Calculated properties

When GaCuSrSi<sub>2</sub> (100) [I-4m2, tetragonal] (4.3 Å film) is calculated with r²SCAN+SOC, the work function is 3.54 eV.